MgRuO4 (space group Pnc2), +1.6% biaxial strain in the (001) plane
functional: SevenNet-0 (machine-learned potential)
ΔE vs. the undeformed cell: 2.972 meV/atom
average in-plane normal stress (+ tensile, − compressive): 2.659 GPa